{"compound": "PtHfGe", "space_group": "P31m", "system": "neutral Hᵢ defect, pure-element reservoirs, 27-atom supercell", "method": "PBEsol", "energy of formation [eV]": 0.35}
{"compound": "Ga₂In₂PSb₃", "space_group": "P3m1", "system": "neutral V_{Ga} defect (next to 1 P and 3 Sb), pure-element reservoirs, 32-atom supercell", "method": "PBEsol", "remark": "doubtful", "energy of formation [eV]": 2.21}
{"compound": "Sn₃Se₄", "space_group": "R3̄m", "system": "neutral V_{Sn} defect (site 1 of 2), supercell of 28 atoms, under selenium-rich conditions", "method": "r2SCAN", "remark": "doubtful: it includes the strain energy of another functional's geometry", "energy of formation [eV]": -0.59}
{"compound": "La2Ir4CoAs3", "space_group": "P-4m2", "system": "neutral Ar interstitial, 30-atom cell, from the pure elements", "method": "PBEsol", "energy of formation [eV]": 7.33}
{"compound": "AlGaIn₃Sb₅", "space_group": "Imm2", "system": "neutral Ga_{Sb} defect (site 3 of 5), pure-element reservoirs, 30-atom supercell", "method": "SevenNet-0+D3(BJ) (machine-learned potential)", "energy of formation [eV]": 0.68}
{"compound": "TiSiO4", "space_group": "P63mc", "system": "neutral Cu interstitial, 36-atom cell, from the pure elements", "method": "PBEsol", "energy of formation [eV]": 3.65}
{"compound": "Al₁₆Ru₇Ti₆", "space_group": "Fm3̄m", "system": "neutral V_{Ru} defect (site 2 of 2), pure-element reservoirs, 29-atom supercell", "method": "rev-vdW-DF2", "remark": "doubtful: it includes the strain energy of another functional's geometry", "energy of formation [eV]": 1.71}
{"compound": "Cu₅NiPt₂", "space_group": "Pbam", "system": "neutral V_{Cu} defect (site 2 of 3), pure-element reservoirs, 32-atom supercell", "method": "PET-OMat-S (machine-learned potential)", "energy of formation [eV]": 1.30}
{"compound": "La3YIn4", "space_group": "P4/mmm", "system": "neutral In-on-La antisite (8-fold site), 32-atom cell, from the pure elements", "method": "OFR2", "remark": "doubtful: it includes the strain energy of another functional's geometry", "energy of formation [eV]": 1.13}
{"compound": "AgYSeTe", "space_group": "Cmm2", "system": "neutral V_{Se} defect, pure-element reservoirs, 32-atom supercell", "method": "optB88-vdW", "remark": "doubtful: it includes the strain energy of another functional's geometry", "energy of formation [eV]": 2.64}
{"compound": "RbPbAs", "space_group": "P63mc", "system": "neutral Pb vacancy, 24-atom cell, from the pure elements", "method": "r²SCAN+rVV10", "remark": "doubtful", "energy of formation [eV]": 2.53}
{"compound": "Fe₂CsS₃", "space_group": "C2/m", "system": "neutral V_{Fe} defect, pure-element reservoirs, 24-atom supercell", "method": "PBEsol", "energy of formation [eV]": 2.36}